Simulation summary

Compound; Space group; Functional; ε∞ (AMSET input)
Mg5SeS4; I4/mmm; perturbation theory (r²SCAN); 5.1
calcium bismuth telluride CaBi2Te4; R-3m, rhombohedral; perturbation theory (r²SCAN); 13.9